Computed values

formula & case & theory & remark & result \\
\hline
AlMe3 adsorbed on bare monoclinic HfO2(001) & intact molecule, surface coverage 0.95 nm^-2 & r2SCAN+rVV10 & the surface is metastable, as it has a lower form; at best metastable, as a reacted form is lower in r2SCAN+rVV10 & shortest bond from adsorbate C to surface Hf 2.43 Å; shortest bond from adsorbate Al to surface O 1.80 Å; largest change in Al-C bond length on adsorption 0.186 Å \\
CHNH2 adsorbed on Hf/N-terminated HfN(100) & - & rev-vdW-DF2 & - & shortest bond from adsorbate C to surface Hf 2.24 Å; shortest bond from adsorbate N to surface Hf 2.36 Å; C-H bond length within the adsorbate 1.11 Å; C-N bond length within the adsorbate 1.46 Å; longest N-H bond length within the adsorbate 1.03 Å \\